Calculated properties

Task: estimate the DFT-r2SCAN result for Sc₃PdS in Cmcm, #63.
Answer: reflectance (450 nm) 30 %, reflectance (550 nm) 40 %, reflectance (633 nm) 51 % and reflectance (650 nm) 52 %

Q: What does r2SCAN+rVV10 give for AgPb3Br6Cl2 in C2/m?
A: The nearest neighbours (Ag–Br) is 2.65 Å and the nearest neighbours (Pb–Cl) is 2.88 Å.

Task: estimate the DFT-r2SCAN result for TiMnFe in Imma, #74.
Answer: permittivity at 633 nm (ε1) -3.1 and permittivity at 633 nm (ε2) 31

Task: estimate the DFT-r2SCAN result for the 193Ir Mössbauer spectrum of Sr2Ir3ZnGa4 in P-4m2.
Answer: mean isomer shift against Ir metal 0.86 mm/s

Q: What does DFT-r2SCAN give for Li7N2At in R3m?
A: The formation energy is -0.61 eV per atom.

Q: What does DFT-r2SCAN give for LaYNi₂ in Amm2, #38?
A: The shear modulus is 19.3 GPa, the Young's modulus is 52.8 GPa, the Poisson ratio is 0.37, the density is 6.74 g/cm³, the hydrostatic bulk modulus is 66.4 GPa and the universal anisotropy index is 0.94.

Q: What does DFT-r2SCAN give for Cs₂(PF₆)I in R3̄m, #166?
A: The theoretical least direct gap with spin-orbit coupling is 4.50 eV.

Task: estimate the DFT-r2SCAN result for Zr₄SnC₂Bi in P6̄m2, #187.
Answer: wavelength (dip in reflectance) 600 nm and reflectance (dip in reflectance) 47 %

Q: What does DFT-r2SCAN give for SrAu₄In₅ in C2/m, #12?
A: The theoretical band gap is 0.00 eV.

Q: What does DFT-r2SCAN give for CaScTiPt2 in I-4m2?
A: The interband ε2 (0.5 eV) is 63, the interband ε2 (0.75 eV) is 38, the interband ε2 (1 eV) is 21, the interband ε2 (1.25 eV) is 16, the interband ε2 (1.5 eV) is 14 and the interband ε2 (2 eV) is 15.

Q: What does r2SCAN+rVV10 give for LiAlBr4 in P-42c?
A: The hole mass (in the ab plane) is 4.0 m_e and the hole mass (along c) is 1.7 m_e.

Q: What does DFT-r2SCAN give for quadruple perovskite BiCu₃Cr₄O₁₂ in Im3̄, #204?
A: The mean spins with what they induce (Cr) is 1.5 μB.

Task: estimate the DFT-r2SCAN result for Ca₃MgGa₃ in Cmcm, #63.
Answer: volume 25.6 Å³ per atom

Task: estimate the r2SCAN shifted to the HSE06 gap result for CsMgF3 in Pm-3m.
Answer: onset of direct absorption at 10 per μm 9.86 eV, direct absorption at 589 nm 0.00 per μm and efficiency of an ideal solar cell 0.5 μm thick by direct absorption 0.0 %

Q: What does DFT-r2SCAN give for SrAcZn2 in Fm-3m?
A: The states at Fermi level with spin-orbit coupling is 0.56 per eV per atom.

Q: What does DFT-r2SCAN give for Pd₄Cu₅Si in P1̄, #2?
A: The unscreened plasma energy of free electrons is 5.37 eV, the least unscreened plasma energy over polarisations is 4.45 eV, the plasmonic quality −ε1/ε2 at 633 nm is 0.55, the sunlight absorbed by an opaque piece is 33 %, the daylight through a 10 nm film is 27 % and the width of hyperbolic range is 0.00 eV.